Calculated properties

rev-vdW-DF2//r2SCAN+rVV10 run on clean molybdenum (110) surface, reaction Mo(NMe2)4 → Mo(NMe2)3* + NMe2* (Mo(NMe2)4 = tetrakis(dimethylamido)molybdenum) at a full inhibitor layer of butanethiol (bound by BuSH → C4H9S* + ½ H2; 5.9 per nm²), 1.54 nm² cell (remark: not checked against measurements; a surface atom is drawn up, over an unknown barrier; from a constrained structure, not a true saddle) finished: transition-state energy relative to the separated reactants = 7.25 eV, barrier height measured from the adsorbed state = 7.66 eV, shift of the transition-state energy by the inhibitor, inhibited less uninhibited surface, each at its best site = 11.10 eV
r2SCAN+rVV10 run on vacancy-compensated Be-doped Pca2₁ ZrO2, Be on 3.12% of cation sites and vacancies on 1.56% of O sites, (111) film at -2% biaxial strain, one quasi-random Zr31BeO63 cell finished: mean atomic charge of Be from Bader analysis = 1.76 e, mean atomic charge of Zr from Bader analysis = 2.68 e, mean atomic charge of O from Bader analysis = -1.35 e
LAK on r2SCAN geometries run on am-InGaZnO4, O atom (bonded to 1 In, 1 Ga and 1 Zn; 3.02 Å from the defect) at an O vacancy holding two H (charge +2; as one H on metal and a hydroxyl; the missing O was bonded to 2 Ga and 1 Zn; nearest metals Ga at 2.0 Å, Zn at 2.1 Å, Ga at 2.5 Å, Ga at 3.1 Å and In at 3.4 Å) (remark: such values missed their lab check; a learned potential made the glass) finished: ¹⁷O quadrupole coupling constant (C_Q) = 3.57 MHz
r2SCAN+rVV10 run on m-Hf0.5Zr0.5O2 (010) slab in vacuum (P21/c, 8 cation layers), Hf and Zr in alternate planes, bare (remark: not checked against measurements) finished: mean bond length in cation plane 7 from the higher-E_vac surface = 2.137 Å, mean bond length in cation plane 8 from the higher-E_vac surface = 2.086 Å
PBEsol + Landauer transport run on O at the Σ9 (114)[1-10] symmetric tilt grain boundary in fcc Cu, interstitial, 3.69 solute atoms per nm² (remark: the same calculation in r2SCAN missed its lab check on pure metals' clean boundaries; a lower structure may exist; may not be converged) finished: ΔγGB (specific resistance change from the clean GB) = 0.3 fΩ m², RA product = 0.417 fΩ m², R̄ = 32.1 %, G/A (Landauer) = 0.7702 ×10¹⁵ S/m²
PBE0-D3(BJ) on r2SCAN+rVV10 geometries run on organosilicate glass (SiCOH) with CH2 as a quarter of its bridges (modelled as Si32C16O48H32), one CO2 molecule, at one cell's lowest site, centred 2.94 Å from the nearest atom of the undisturbed glass, closest contact O to H 2.75 Å (remark: not checked against measurements; the glass is a bond-switching model) finished: incorporation energy relative to the isolated gas species (negative if bound) = -0.45 eV
PBE0-D3(BJ)//ωB97X-D3(BJ) run on the gas-phase ligand exchange GaF3 + BH3 → GaHF2 + BH2F (remark: not checked against measurements) finished: enthalpy change from reactants to products at 298 K = -99.6 kJ/mol
optB88-vdW//rev-vdW-DF2 run on SiHCH2CHCH2* -> SiCH2CHCH2* + H* on PtSi(011) with Si termination, in the b < a < c setting (remark: the same calculation in rev-vdW-DF2 missed its lab check) finished: reaction barrier measured from the adsorbed reactant = 0.74 eV
r2SCAN-D4//ωB97X-D3(BJ) run on the gas-phase dissociative ionization e⁻ + BHBr2 → BBr2⁺ + H + 2 e⁻ (remark: not checked against measurements) finished: reaction threshold energy from thermochemistry at 0 K = 11.41 eV
r2SCAN ΔSCF on r2SCAN+rVV10 geometries run on adsorbate-free Rh(111), surface Rh atom (bonded to H and 9 Rh; level with the adsorbate-free surface's top heavy atom; one of 6 alike) beside reacted GeH4 (split into GeH (on Rh) and 3 × H (on Rh)), coverage 1.01 per nm² (remark: its lab check passed, but had no case like this; other products may be lower) finished: Rh 3d5/2 core-level binding energy (CLBE, Fermi-level reference, aligned to one measured peak) = 306.84 eV, ΔEB(Rh 3d5/2) relative to the substrate line = -0.38 eV, Rh 3d5/2 CLS in the initial-state approximation, relative to the substrate peak = -0.43 eV, final-state contribution to the Rh 3d5/2 core-level shift relative to the substrate peak = 0.05 eV
PBEsol + SOC + Landauer transport run on the Σ9 (552)/(-1-12)[1-10] asymmetric tilt grain boundary in CsCl-type IrAl (remark: the same calculation in r2SCAN missed its lab check on pure metals' clean boundaries; may not be converged) finished: RA product = 10.8 fΩ m², R̄ = 76.9 %, G/A (Landauer) = 0.07110 ×10¹⁵ S/m²
LAK on r2SCAN geometries run on phosphorus-doped 4H-SiC (P6_3mc) containing 1.3×10²¹ cm⁻³ of substitutional P_C (2.78% of that sublattice), periodic array of neutral dopants, site beside 4 Si (hexagonal), at the undoped r2SCAN lattice, site symmetry 3m, no spin-orbit coupling (remark: not checked against measurements; another form is close in energy, and other methods may prefer it) finished: Fermi energy measured from the bottom of the conduction band in the dopant-free host with as many added electrons and a uniform neutralizing background = 0.372 eV
r2SCAN+rVV10 run on vacancy-compensated Ca-doped Pca2₁ Hf0.5Zr0.5O2, Ca on 3.12% of cation sites and vacancies on 1.56% of O sites, (001) film at -2% biaxial strain, one quasi-random Zr16Hf15CaO63 cell (remark: not checked against measurements) finished: ⟨ε^S⟩, static relative permittivity = 21.7, out-of-plane static dielectric constant at fixed strain = 24.3, mean optical dielectric constant = 4.85, static k value along the long a-axis at fixed strain = 18.7, low-frequency dielectric constant along [010], clamped cell = 22.0, static dielectric constant parallel to the polarization axis c at constant strain = 24.3
transition-state theory on ωB97M-V//r2SCAN+rVV10 run on methyl-functionalized amorphous SiO2 (model of SiOCH) with 2.8 Si-CH3/nm² and 1.4 OH/nm², Mo(C6H6)2 adsorbed, 1.45 nm² cell (remark: not checked against measurements; a structure isn't fully relaxed; one patch of a glass that a learned potential made; the slab may have a lower form) finished: activation energy for molecular desorption from the Arrhenius equation at 250 °C = 0.69 eV, log10[k_des,mol (s⁻¹)] at 150 °C = 8.4, log10[k_des,mol (s⁻¹)] at 250 °C = 10.0, log10[k_des,mol (s⁻¹)] at 350 °C = 11.0, log10[k_des,mol (s⁻¹)] at 450 °C = 11.8
ωB97M-V//ωB97X-D3(BJ) run on electron-impact fragmentation of TeO(OH) gas into the positive ion TeO⁺ and the negative ion OH⁻ (remark: not checked against measurements) finished: reaction threshold energy from thermochemistry at 0 K = 10.36 eV
harmonic transition-state theory on optB88-vdW//rev-vdW-DF2 run on loss of one H atom from adsorbed CoH(PF3)3 to the surface, forming Co(PF3)3* and H*, on Si-terminated CoSi2(111) (remark: the same calculation in rev-vdW-DF2 missed its lab check on barriers) finished: 200 °C forward rate constant, log10(k/s⁻¹) = 8.9, 300 °C forward rate constant, log10(k/s⁻¹) = 9.5, 400 °C forward rate constant, log10(k/s⁻¹) = 10.0, log10(k_rev/s⁻¹) at 300 °C, per site at unit coverages = 7.8
RPBE//rev-vdW-DF2 run on splitting of surface-bound MoO2(NH)Br into surface-bound MoO2(NH) and one bromine adatom on the (001) face of beta-Mo2N terminated by molybdenum and nitrogen (remark: the program warned about an electronic state) finished: reaction barrier measured from the adsorbed reactant = 0.08 eV
r2SCAN+rVV10 run on non-polar orthorhombic (Pbcn) HfO2 with Ba on 3.12% of the cation sites and compensating vacancies on 1.56% of the O sites, clamped to the polar phase's (001) plane at +1% biaxial strain, in its own lowest orientation, one quasi-random Hf31BaO63 cell finished: volume per cation = 37.39 Å3, mean in-plane stress (tensile positive) = 7.5 GPa
r2SCAN+rVV10 run on N_S substitutional impurity in unsupported Janus monolayer MoSSe with 2H structure (remark: not checked against measurements) finished: formation energy of the neutral defect, referenced to N2 gas and α-S = 1.95 eV
LDA run on multilayer WSe2 with 5 layers in AbA-BaB-AbA-BaB-AbA registry, sites lettered from the bottom, anions in capitals (remark: not checked against measurements) finished: computed bandgap = 0.94 eV
harmonic transition-state theory on rev-vdW-DF2 run on CH3C(CH)O(ads) → CH3C(C)O(ads) + H(ads) on the Ru(10-15) surface (remark: this method missed its lab check on barriers) finished: 200 °C forward rate constant, log10(k/s⁻¹) = 13.0, 300 °C forward rate constant, log10(k/s⁻¹) = 13.1, 400 °C forward rate constant, log10(k/s⁻¹) = 13.1, log10(k_rev/s⁻¹) at 300 °C, per site at unit coverages = 4.7
RPBE//rev-vdW-DF2 run on NiP in Pbca (remark: not checked against measurements) finished: E_f (from solid Ni and black phosphorus) = -0.43 eV per atom
binary-encounter-Bethe (BEB) theory on Hartree-Fock orbitals with an ωB97M-V threshold run on gaseous AuCl2, name: gold dichloride (remark: not checked against measurements; Hartree-Fock's electronic state may differ from DFT's) finished: maximum total electron ionization cross section σ_max = 10.7 Å², incident electron energy at maximum ionization cross section = 76 eV
r2SCAN run on 4H-SiC in P63mc, C on Si's site next to Cl on C's site, 4H polytype, charge +3, Cs symmetry, local vibrational mode: the 4th highest of 4, mostly of atoms other than the defect's C, in a phonon gap finished: E_kin(atom)/E_kin(mode) for one C at 1.52 Å from the defect C = 0.47, E_kin(atom)/E_kin(mode) for one C at 1.53 Å from the defect C = 0.22, E_kin(atom)/E_kin(mode) for one C at 1.54 Å from the defect C = 0.05
rev-vdW-DF2//r2SCAN+rVV10 run on H-covered Si(110), reaction GeCl2(g) + H* → GeHCl2* (insertion in a surface bond) at a surface Si atom, 1.25 nm² cell (remark: not checked against measurements) finished: ΔE‡ (from the adsorbed state) = 1.36 eV, transition-state energy relative to the separated reactants = 0.87 eV, reverse barrier = 1.49 eV, overall kinetic barrier (largest cumulative energy climb between any state and a later one) = 1.36 eV
r2SCAN+rVV10 run on isolated slab with 3 metal-atom layers built from bulk P42/nmc HfO2 in the (112) orientation, indexed on a 3.6 × 3.6 × 5.2 Å cell, bare, held to its symmetry (remark: not checked against measurements; keeps its phase only while its symmetry is held) finished: distance between cation planes 1 and 2, counting inward from the surface (average of top and bottom faces) = 1.690 Å
PBEsol run on Ni5Al3 in No. 65, N in an interstitial position, with the a axis shorter than b (remark: not checked against measurements) finished: formation energy relative to the most stable N site in the extreme Ni-rich limit, where a native defect has zero formation energy = 0.00 eV, formation energy relative to the most stable N site in the extreme Al-rich limit, where a native defect has zero formation energy = 0.00 eV, formation energy relative to the most stable N site, at the midpoint of the chemical potential range = 0.00 eV
HSE06 (partly with r2SCAN force constants) + T-matrix and Boltzmann transport run on sapphire (Al2O3), C incorporated on the O sublattice, charge -2, no free-carrier scattering, 1e20 defects/cm³ (remark: the same calculation in r2SCAN missed its lab check on dopants that give free carriers; the defect's scattering is probably a little low; the change in the bonds probably reaches beyond the atoms calculated) finished: mean phonon-defect scattering rate at 2 THz (force-constant perturbation only) = 0.46 ns⁻¹, mean phonon-defect scattering rate at 3 THz (force-constant perturbation only) = 2.4 ns⁻¹, mean phonon-defect scattering rate at 4 THz (force-constant perturbation only) = 8.5 ns⁻¹, mean phonon-defect scattering rate at 6 THz (force-constant perturbation only) = 130 ns⁻¹, mean phonon-defect scattering rate at 8 THz (force-constant perturbation only) = 150 ns⁻¹, mean phonon-defect scattering rate at 12 THz (force-constant perturbation only) = 170 ns⁻¹
LDA run on antiparallel bilayer ZrSe2 sliding from AbC AcB to AbC BaC stacking, under a vertical pressure of 8 GPa, sites lettered from the bottom, anions in capitals (remark: not checked against measurements) finished: unit-cell parameter frozen at the single-layer value = 3.709 Å, change in electrostatic potential difference across the slab (vacuum above minus vacuum below) = -216.8 mV, out-of-plane 2D switchable polarisation (magnitude of ΔPz/2) = 0.960 pC/m, interlayer sliding barrier = 55.51 meV per unit cell, activation energy per unit area for layer sliding = 4.658 meV/Å², peak interlayer shear stress τ_max = 1087 MPa
binary-encounter-Bethe (BEB) theory on Hartree-Fock orbitals with an ωB97M-V threshold run on gaseous RuCp(allyl), name: (allyl)(cyclopentadienyl)ruthenium (remark: not checked against measurements; Hartree-Fock's electronic state may differ from DFT's) finished: 8 eV total electron ionisation (EI) cross-section = 0.298 Å², 10 eV total electron ionisation (EI) cross-section = 0.989 Å², 12 eV total electron ionisation (EI) cross-section = 2.48 Å², 15 eV total electron ionisation (EI) cross-section = 4.98 Å², 20 eV total electron ionisation (EI) cross-section = 9.88 Å², 30 eV total electron ionisation (EI) cross-section = 17.1 Å²
PBE0-D3(BJ)/SMD//B3LYP-D4 with no outer waters run on aqueous conversion of [Zn(C2H7O7P2)(H2O)4]⁺ (octahedral, singlet, ligand bound by 2 phosphoryl O, protonated at alcohol O and phosphoryl O ×3) to [Zn(C2H7O7P2)(H2O)5]⁺ (octahedral, singlet, ligand bound by 1 phosphoryl O, protonated at alcohol O and phosphoryl O ×3), balanced by liquid water; ligand, in any protonation state: 1-hydroxyethane-1,1-diphosphonate (remark: not checked against measurements) finished: standard-state Gibbs free energy change (25 °C) = 1.2 kJ/mol
r2SCAN run on Ir in No. 225, in tension along [211], other stresses relaxed (remark: past the first instability in r2SCAN) finished: shortest interatomic distance d(Ir–Ir) at the highest stress for pairs that were neighbours before straining = 2.66 Å, longest Ir–Ir bond length at peak stress (bonds as defined in the unstrained crystal) = 2.96 Å